Calculated properties

Formula & Space group & System & Method & Remark & Result \\
\hline
the aqueous cleavage of the W-O bond of WO2(OH)-OWO2OH (a cluster model of WO3) by water & - & 4 further explicit waters, in pure water, hydrolysis & ωB97M-V/SMD//B3LYP-D4 & this method missed its lab check; includes the metal's uptake of water; the metal may hold too few waters; forms with a further bridge, which can be much lower, were left out & E$_{el}$(reactant complex) − E$_{el}$(separated reactants) -135.3 kJ mol⁻¹; transition-state electronic energy for W–O bond cleavage relative to separated reactants -84.7 kJ mol⁻¹; electronic energy ΔE of the product complex referenced to the free reactants -102.2 kJ mol⁻¹ \\
non-crystalline Ga-Zn oxide of metal composition Ga:Zn = 1:2 & - & Zn atom (bonded to 4 O; 3.01 Å from the defect) at interstitial H (charge -1; as H on metal; nearest metals Zn at 1.6 Å, Ga at 2.9 Å, Zn at 3.0 Å, Zn at 3.2 Å and Ga at 3.4 Å) & LAK on r2SCAN geometries & such values missed their lab check; a learned potential made the glass; usually not the lowest form at this charge; the sign means little, as η is near 1 & C_Q(⁶⁷Zn) -24.2 MHz \\
gaseous (CF3)2C=CH2 & - & name: hexafluoroisobutene & binary-encounter-Bethe (BEB) theory on G0W0 levels//ωB97X-D3(BJ) & not checked against measurements & total ionization cross section at an incident electron energy of 15 eV 0.265 Å²; total ionization cross section at an incident electron energy of 20 eV 1.85 Å²; total ionization cross section at an incident electron energy of 30 eV 5.99 Å²; total ionization cross section at an incident electron energy of 50 eV 10.8 Å²; total ionization cross section at an incident electron energy of 70 eV 12.8 Å²; total ionization cross section at an incident electron energy of 100 eV 13.6 Å² \\
aqueous-phase [WO$_2$(C$_6$H$_5$O)(OH)$_2$]− & - & trigonal bipyramidal, singlet, ligand bound by 1 phenolic O; ligand, in any protonation state: phenolate & ωB97M-V/SMD//B3LYP-D4 with no outer waters & - & HOMO eigenvalue -8.458 eV; energy of the lowest unoccupied molecular orbital (which may be diffuse) 0.635 eV; ΔG$_{solv}$ (implicit solvent) -262.4 kJ mol⁻¹; dipole moment in the center-of-mass frame 8.78 D \\
a-Hf$_2$Si$_2$O$_5$N$_2$ & - & reaction Hf-O + H2 → Hf-H + H-O of one molecule with one Hf-O bond, at one 2.21 Å bond picked for a low transition state, with the attacked Hf bonded to 6 O, and the leaving O to 3 Hf at angles of 99° and 137° to the bond & r2SCAN+rVV10 & a learned potential made the glass; other bonds change too; the attacked bond doesn't fully break & zero-point energy correction to the reaction energy (relative to the free gas and the empty glass) 0.23 eV \\
wurtzite GaN & P63mc & Be on Ga's site next to P on N's site, charge 0, spin 1/2, about Cs symmetry, nucleus: N with 1 Be at 1.74 Å and 3 Ga at 1.94 to 1.97 Å, 3.02 Å from the atom with the most spin & PBEsol on HSE06 geometries & - & isotropic ¹⁴N hfcc 7.03 MHz; axial part b of the ¹⁴N hyperfine interaction (A∥ = a$_{iso}$ + 2b) 3.75 MHz; Voronoi spin population of the atom 0.074 electrons \\
Ta$_2$Si & I4/mcm, no. 140 & freestanding NW (wire axis ∥ [110], D = 0.84 nm), 30 atoms per repeat, as Ta20Si10, 300 K, current along the wire & PBEsol + non-self-consistent spin-orbit coupling on rescaled r2SCAN geometries & not checked against measurements; partly reconstructed from the ideal cut; run without spin, though it may be magnetic & ballistic conductance at -0.2 eV relative to the Fermi level 1.78 G₀; ballistic conductance at -0.1 eV relative to the Fermi level 1.86 G₀; ballistic conductance at +0.1 eV relative to the Fermi level 2.32 G₀; ballistic conductance at +0.2 eV relative to the Fermi level 1.49 G₀ \\
gas-phase ion-pair formation e⁻ + Se(NMe2)2 → Se(NMe2)⁻ + NMe2⁺ (rearranged) + e⁻ & - & - & CCSD(T)//ωB97X-D3(BJ) & not checked against measurements & thermochemical threshold at 0 K 6.14 eV \\
m-HfO$_2$ & - & nitrogen–strontium defect pair (NO–SrHf), charge +2, spin 1/2, on the O site with 3 Hf at a mean 2.08 Å, about C1 symmetry, nucleus: N with 2 O at 1.34 to 1.38 Å, 3 Hf at 2.44 to 2.91 Å and 1 Sr at 2.99 Å, part of the defect and with the most spin & hybrid DFT (HSE06) & - & ¹⁴N principal hyperfine coupling constant (smallest in magnitude) 0.75 MHz; ¹⁴N A-tensor eigenvalue of intermediate magnitude 2.68 MHz; largest-magnitude principal value of the ¹⁴N hyperfine tensor 131 MHz; core-polarization contribution to the ¹⁴N isotropic hyperfine coupling constant -42.5 MHz \\
CCCC(CF$_2$)O* → CCCC(CF)O* + F* step on a η2-CuAl(001) slab with Al/Cu termination, Miller indices referred to axes b < c < a & - & - & rev-vdW-DF2 & this method missed its lab check; the saddle has no imaginary mode on a rigid slab; the saddle is mainly another motion than the bond's breaking & transition-state energy relative to the adsorbed reactant 0.23 eV \\
Ni$_2$Si & Pnma, no. 62 & vacancy-assisted manganese migration, on Ni's site, paired with a vacancy of Ni, axes b < a < c & PBEsol on r2SCAN geometries & not checked against measurements & vacancy–solute binding energy, positive for attraction 0.19 eV \\
CH$_3$OH* → CH$_3$O* + H* on Cp-precovered Mo(321) (2.4 Cp/nm²) & - & 1.67 nm² cell & harmonic transition-state theory on optB88-vdW//rev-vdW-DF2 & the same calculation in rev-vdW-DF2 missed its lab check on clean surfaces' barriers; the layer has a lower arrangement that the search missed & log10(k$_f$/s⁻¹) at 200 °C 11.7; log10(k$_f$/s⁻¹) at 300 °C 11.9; log10(k$_f$/s⁻¹) at 400 °C 12.1; log10 of the site-normalized backward rate constant in s⁻¹ at unit coverages, 300 °C -3.1 \\
polar orthorhombic (Pca21) HfO2 with Al on 3.12% of the cation sites and P on 3.12% of the cation sites & - & stress-free, one quasi-random Hf30AlPO64 cell, single domain, axis 1 the long one and 3 along the polarization as counted from fluorite & DFT (r2SCAN) & not checked against measurements; a more distorted form of the stress-free polar phase is lower & elastic stiffness C$_{11}$ 299 GPa; elastic stiffness C$_{22}$ 369 GPa; elastic stiffness C$_{33}$ 378 GPa; elastic stiffness C$_{23}$ 128 GPa; elastic stiffness C$_{13}$ 91 GPa; elastic stiffness C$_{12}$ 113 GPa \\
a single Bi adatom on diamond(111), with one H on each top C atom & - & - & transition-state theory on r2SCAN+rVV10 & this method missed its lab check on barriers; a barrier under about 0.01 eV isn't resolved; the prefactor is assumed, and may be tenfold off; only a scale, as the barrier is under 3 kT & surface-diffusion hop rate per path, lowest-barrier direction, 25 °C 6.2e+12 s⁻¹; surface-diffusion hop rate per path, lowest-barrier direction, 100 °C 7.8e+12 s⁻¹; surface-diffusion hop rate per path, lowest-barrier direction, 250 °C 1.1e+13 s⁻¹; surface-diffusion hop rate per path, lowest-barrier direction, 400 °C 1.4e+13 s⁻¹ \\
Zn_Ni in a-Ni$_{55}$W$_{45}$ & - & mean over sites & DFT (r2SCAN) & a learned potential made the glass & QTAIM charge of Zn -0.02 e; atoms-in-molecules (AIM) volume of Zn 11.3 Å^3; local moment on the Zn atom 0 μ_B; minimum interatomic distance to Zn 2.35 Å \\
indium substituting for zinc at the 180-degree domain wall on (21$\bar{3}$0) in wurtzite ZnO & - & an IDB* with a kink every 2½ cells, whose step moves those kinks, charge +1, one defect per 89 Å² of wall & r2SCAN on r2SCAN+rVV10 geometries & not checked against measurements; uncorrected for its images' field, which can attract the wall & E$_b$ to the domain wall (positive if attractive) 0.029 eV; absolute energy difference between the two domains 0.000 eV \\